DFT results

Ni3(BO3)2 (Pnnm), (001) surface, ending in Ni over 2 O, from the bulk band edges | r2SCAN+U | E_vac − E_VBM 6.11 eV
ZrNi2Si2 (No. 139), neutral Zr vacancy, at the Zr-rich extreme | r2SCAN | defect formation enthalpy ΔH_f 4.46 eV
LiNbO3-type zinc metatitanate, Zn self-interstitial | r2SCAN with HSE06 band edges (remark: further charges may be stable) | unpaired-spin count for q = +2 0.00 | unpaired-spin count for q = +1 1
Sr2(CN2)Cl2 (No. 12), Cl vacancy, in the growth limit that most favours this defect | r2SCAN with HSE06 band edges | formation energy ΔE_f with the Fermi level at the center of the bandgap -0.33 eV